GdRh2 (#227), 155Gd Mössbauer effect by r2SCAN -> Gd Mössbauer isomer shift with respect to a source in SmPd3 0.23 mm/s, Gd Mössbauer quadrupole coupling constant e²qQ 0.00 mm/s
Pb2GdSbO6 (#12), 155Gd Mössbauer effect by r2SCAN -> Gd Mössbauer isomer shift with respect to a source in SmPd3 0.49 mm/s, Gd Mössbauer quadrupole coupling constant e²qQ -4.25 mm/s, electric field gradient (EFG) Vzz at gadolinium nuclei -9.66 ×10²¹ V/m², ηQ(Gd) 0.65
GdCuO2 (#166), 155Gd Mössbauer effect by r2SCAN -> Gd Mössbauer isomer shift with respect to a source in SmPd3 0.54 mm/s, Gd Mössbauer quadrupole coupling constant e²qQ 11.00 mm/s, electric field gradient (EFG) Vzz at gadolinium nuclei 25.0 ×10²¹ V/m², ηQ(Gd) 0.00
Ba4GdSbO8 (Cmmm), 155Gd Mössbauer spectrum by r2SCAN -> Gd Mössbauer isomer shift with respect to a source in SmPd3 0.44 mm/s, Gd Mössbauer quadrupole coupling constant e²qQ -5.33 mm/s, electric field gradient (EFG) Vzz at gadolinium nuclei -12.1 ×10²¹ V/m², ηQ(Gd) 0.33